Computed values

We ran r²SCAN+rVV10//rev-vdW-DF2 on the surface reaction SiClI_ads → SiI_ads + Cl_ads on CoSi$_2$(110), Co/Si termination (remark: the same calculation in rev-vdW-DF2 missed its lab check; the barrier may be too low, as DFT didn't follow the whole path) and found that its forward barrier E$_a$,fwd, referenced to the adsorbed reactant is 0.58 eV. We ran rev-vdW-DF2 on the reaction RhCl(PF3)2* → RhCl(PF3)* + PF3* on Rh(211) precovered with 5.6 Al per nm² (1.78 nm² cell) (remark: this method missed its lab check on clean surfaces' barriers; an adsorbed state may be short-lived; it may split as it lands) and found that its forward barrier E$_a$,fwd, referenced to the adsorbed reactant is 0.38 eV. When surface Si$_3$H$_8$ splitting into SiH$_3$SiH$_2$ and SiH$_3$, all adsorbed, on Ni/Si-terminated NiSi(111) precovered with 1.9 acac per nm² (1.54 nm² cell, acac: acetylacetonate) is calculated with r²SCAN+rVV10//rev-vdW-DF2 (remark: the same calculation in rev-vdW-DF2 missed its lab check on clean surfaces' barriers; an adsorbed state may be short-lived; the surface itself rearranges; only an estimate, as no saddle converged), the forward barrier E$_a$,fwd, referenced to the adsorbed reactant is 0.46 eV. We ran optB88-vdW//rev-vdW-DF2 on the reaction Ni(CH2CHCH2)(Cp)* → Ni(CH2CCH2)(Cp)* + H* on Si-terminated NiSi2(111) precovered with 7.8 Cl per nm² (supercell area of 1.15 nm²) (remark: the same calculation in rev-vdW-DF2 missed its lab check on clean surfaces' barriers; the surface itself rearranges; the layer rearranges into a higher form than its reference, and a lower one may exist) and found that its forward barrier E$_a$,fwd, referenced to the adsorbed reactant is 3.09 eV and its E$_{TS}$ relative to the gas-phase reactant is 2.25 eV. We ran optB88-vdW//rev-vdW-DF2 on the reaction (CH3)3CNH2* → CH3C(CH2)(CH3)NH2* + H* on Mo(110) precovered with 3.6 N(CH3)2 per nm² (1.12 nm² cell) (remark: the same calculation in rev-vdW-DF2 missed its lab check on clean surfaces' barriers; the layer rearranges into a higher form than its reference, and a lower one may exist) and found that its forward barrier E$_a$,fwd, referenced to the adsorbed reactant is 0.88 eV, its E$_{TS}$ relative to the gas-phase reactant is 0.54 eV and its transition-state destabilisation relative to the clean surface, both energies referenced to the gas (positive = less stable) is 1.22 eV. We ran RPBE//rev-vdW-DF2 on AlH(CH$_3$)$_2$* dissociation to Al(CH$_3$)$_2$* + H* on the (100) face of Al-terminated RuAl carrying 1.9 PF$_3$ per nm² (supercell area of 1.07 nm²) (remark: it may split as it lands) and found that its forward barrier E$_a$,fwd, referenced to the adsorbed reactant is 0.87 eV. We ran optB88-vdW//rev-vdW-DF2 on the reaction Ni(Me-amd)2* → Ni(CH3NC(CH3)NCH2)(Me-amd)* + H* on Al-terminated Ni2Al3(10-11) (Me-amd: N,N'-dimethylacetamidinate) (remark: the same calculation in rev-vdW-DF2 missed its lab check; the barrier may be too low, as DFT didn't follow the whole path) and found that its forward barrier E$_a$,fwd, referenced to the adsorbed reactant is 1.32 eV and its E$_{TS}$ relative to the gas-phase reactant is -4.24 eV. When MoO$_2$Cl$_2$* dissociation to MoOCl$_2$* + O* on the (110) face of Si-terminated Mo$_3$Si carrying 3.7 N(CH$_3$)$_2$ per nm² (supercell area of 1.35 nm²) is calculated with optB88-vdW//rev-vdW-DF2 (remark: the same calculation in rev-vdW-DF2 missed its lab check on clean surfaces' barriers; the layer rearranges into a higher form than its reference, and a lower one may exist; the search may have missed a lower arrangement of the layer), the forward barrier E$_a$,fwd, referenced to the adsorbed reactant is 0.56 eV, the E$_{TS}$ relative to the gas-phase reactant is -1.97 eV and the transition-state destabilisation relative to the clean surface, both energies referenced to the gas (positive = less stable) is 0.28 eV. We ran RPBE//rev-vdW-DF2 on the surface reaction SiH$_2$Cl_ads → SiHCl_ads + H_ads on C54-type TiSi$_2$(131) terminated by both Si and Ti atoms (axis convention a < b < c) and found that its forward barrier E$_a$,fwd, referenced to the adsorbed reactant is 0.35 eV. When the dissociation of adsorbed AlCl3 into adsorbed AlCl2 and Cl on the Ti-covered, Al-terminated Al3Ti(110) surface (17.9 Ti nm⁻²) (1.4 nm² cell) is calculated with RPBE//rev-vdW-DF2 (remark: the surface itself rearranges; the program warned about an electronic state; an adsorbed state may be short-lived; it may split as it lands), the forward barrier E$_a$,fwd, referenced to the adsorbed reactant is 0.10 eV. We ran RPBE//rev-vdW-DF2 on the reaction SiH$_3$CH$_3$* → SiH$_2$CH$_3$* + H* on Ru/Si-terminated CsCl-type RuSi(110) precovered with 14.4 Si per nm² (supercell area of 0.97 nm²) (remark: the reactant is unbound in this method, so this means little) and found that its forward barrier E$_a$,fwd, referenced to the adsorbed reactant is 0.98 eV. When the reaction Mo(Cp)* → Mo* + (Cp)* on Mo/Si-terminated tetragonal MoSi2(110) is calculated with optB88-vdW//rev-vdW-DF2 (remark: the same calculation in rev-vdW-DF2 missed its lab check; DFT didn't follow the whole path), the forward barrier E$_a$,fwd, referenced to the adsorbed reactant is 2.19 eV. When the decomposition of surface-bound HCOOH to surface-bound HCOO and H on Ir(211) with 9.1 coadsorbed CO per nm² (supercell area of 1.09 nm²) is calculated with rev-vdW-DF2 (remark: this method missed its lab check on clean surfaces' barriers), the forward barrier E$_a$,fwd, referenced to the adsorbed reactant is 0.47 eV, the E$_a$,rev (from separately adsorbed products) is 1.01 eV and the transition-state destabilisation relative to the clean surface, both energies referenced to the gas (positive = less stable) is 0.74 eV. When the reaction NiCp(NO)* → Ni(Cp)* + NO* on Al/Ni-terminated NiAl(110) precovered with 2.1 CH3CH(CH2)CH3 per nm² (0.94 nm² cell) is calculated with r²SCAN+rVV10//rev-vdW-DF2 (remark: the same calculation in rev-vdW-DF2 missed its lab check on clean surfaces' barriers), the forward barrier E$_a$,fwd, referenced to the adsorbed reactant is 0.92 eV, the E$_{TS}$ relative to the gas-phase reactant is -1.91 eV and the transition-state destabilisation relative to the clean surface, both energies referenced to the gas (positive = less stable) is -0.04 eV. When the reaction Cu(P(CH3)3)(acac)* → Cu(P(CH3)3)* + acac* on Al-terminated θ-CuAl2(001) precovered with 21.9 Cu per nm² (1.83 nm² cell, acac: acetylacetonate) is calculated with rev-vdW-DF2 (remark: this method missed its lab check on clean surfaces' barriers; the surface itself rearranges; a bond is so stretched that an adsorbate may be little more than its pieces; the layer rearranges into a lower form than its reference; an adsorbed state may be short-lived; it may split as it lands; the saddle has no imaginary mode on a rigid slab; counts from the reactant's rearranged layer; the layer is metastable), the forward barrier E$_a$,fwd, referenced to the adsorbed reactant is 0.39 eV. We ran RPBE//rev-vdW-DF2 on CHCHCHCHC* → CCHCHCHC* + H* on the Si-terminated Mo$_5$Si$_3$(110) surface and found that its forward barrier E$_a$,fwd, referenced to the adsorbed reactant is 0.51 eV. When RuCl2(CO)3(ads) → RuCl(CO)3(ads) + Cl(ads) on Ru(0001) at an Al precoverage of 13.8 nm⁻² (1.02 nm² cell) is calculated with optB88-vdW//rev-vdW-DF2 (remark: the same calculation in rev-vdW-DF2 missed its lab check on clean surfaces' barriers; an adsorbed state may be short-lived; it may split as it lands), the forward barrier E$_a$,fwd, referenced to the adsorbed reactant is 0.11 eV. When the reaction Ni(CH2CHCH2)(Cp)* → Ni(cyclo[CCHCHCHCH])(CH2CHCH2)* + H* on Ni-terminated δ-Ni2Si(100) (axes b < a < c) precovered with 1.9 CH2CHCH2 per nm² (supercell area of 1.05 nm²) is calculated with RPBE//rev-vdW-DF2 (remark: the layer rearranges into a higher form than its reference, and a lower one may exist; an adsorbate's ring lies on the surface, and has nearly left its metal; the barrier may be too high, as the path starts above the reactants' lowest state; the reactant is unbound in this method, so this means little), the forward barrier E$_a$,fwd, referenced to the adsorbed reactant is 0.92 eV. When the reaction AlHCl* → AlCl* + H* on Al-terminated D023-ZrAl$_3$(110) is calculated with RPBE//rev-vdW-DF2, the forward barrier E$_a$,fwd, referenced to the adsorbed reactant is 0.26 eV. When the reaction SiH3Cl* → SiH3* + Cl* on Si-terminated PtSi(011) (axes b < a < c) precovered with 3.8 CH2CHCH2 per nm² (1.58 nm² cell) is calculated with optB88-vdW//rev-vdW-DF2 (remark: the same calculation in rev-vdW-DF2 missed its lab check on clean surfaces' barriers; the barrier may be too high, as the path starts above the reactants' lowest state), the forward barrier E$_a$,fwd, referenced to the adsorbed reactant is 1.00 eV, the E$_a$,rev (from separately adsorbed products) is 1.95 eV, the E$_{TS}$ relative to the gas-phase reactant is 0.52 eV and the transition-state destabilisation relative to the clean surface, both energies referenced to the gas (positive = less stable) is 0.41 eV. We ran rev-vdW-DF2 on CH$_3$C(CH$_2$)(CH$_3$)NH$_2$(a) → CH$_3$C(CH)(CH$_3$)NH$_2$(a) + H(a) on the Co(0001) facet (remark: this method missed its lab check) and found that its forward barrier E$_a$,fwd, referenced to the adsorbed reactant is 0.39 eV. When the SiH$_4$* → SiH$_3$* + H* step on Si-terminated t-WSi$_2$(112) at a CH$_3$ precoverage of 4.8 nm⁻² (supercell area of 1.24 nm²) is calculated with r²SCAN+rVV10//rev-vdW-DF2 (remark: the same calculation in rev-vdW-DF2 missed its lab check on clean surfaces' barriers; the saddle is mainly another motion than the bond's breaking), the forward barrier E$_a$,fwd, referenced to the adsorbed reactant is 0.73 eV, the E$_a$,rev (from separately adsorbed products) is 1.16 eV and the E$_{TS}$ relative to the gas-phase reactant is 0.55 eV. When CH$_3$CHCHC(a) → CH$_2$CHCHC(a) + H(a) on the Pt(111) facet is calculated with r²SCAN+rVV10//rev-vdW-DF2 (remark: the same calculation in rev-vdW-DF2 missed its lab check; the barrier may be too low, as DFT didn't follow the whole path), the forward barrier E$_a$,fwd, referenced to the adsorbed reactant is 0.83 eV.